Calculated properties

gaseous GaMe2(OAc), name: (acetato)dimethylgallium by ωB97M-V without VV10//ωB97X-D3(BJ) (remark: not checked against measurements) => orientationally averaged static electronic polarizability 12.3 Å³
gaseous MoCl4(NEt2), name: tetrachloro(diethylamido)molybdenum by ωB97M-V without VV10//ωB97X-D3(BJ) (remark: not checked against measurements) => orientationally averaged static electronic polarizability 24.7 Å³
gaseous TiCl2(OH), name: dichloro(hydroxo)titanium by ωB97M-V without VV10//ωB97X-D3(BJ) (remark: not checked against measurements) => orientationally averaged static electronic polarizability 9.96 Å³
gaseous MgMe(OH), name: hydroxo(methyl)magnesium by ωB97M-V without VV10//ωB97X-D3(BJ) (remark: not checked against measurements) => orientationally averaged static electronic polarizability 6.42 Å³
gaseous ZnF(NH2), name: amidofluorozinc by ωB97M-V without VV10//ωB97X-D3(BJ) (remark: not checked against measurements) => orientationally averaged static electronic polarizability 4.81 Å³
gaseous CCl2I2, name: dichlorodiiodomethane by ωB97M-V without VV10//ωB97X-D3(BJ) (remark: not checked against measurements) => orientationally averaged static electronic polarizability 16.1 Å³
gaseous InMe2(OH), name: hydroxodimethylindium by ωB97M-V without VV10//ωB97X-D3(BJ) (remark: not checked against measurements) => orientationally averaged static electronic polarizability 10.0 Å³
gaseous NiBr2, name: nickel dibromide by ωB97M-V without VV10//ωB97X-D3(BJ) (remark: not checked against measurements) => orientationally averaged static electronic polarizability 10.9 Å³